| Compound | Space group | Method | Remark | Hole eff. mass (directional harmonic avg.) [m₀] |
|---|---|---|---|---|
| C10H8Br2F2N2Pd | P-1 | DFT (LDA) | doubtful | 3.423 |